Calculated properties

HSE06 at r²SCAN's lattice predicts that a complex of fluorine on the tellurium site and a missing cadmium atom in sphalerite-type cadmium(II) telluride (q = +1, point group Cs) (remark: the structure may be metastable in r2SCAN) has an average F–Cd bond length (2 bonds of the defect F, 64-site supercell, single k-point) of 2.196 angstrom.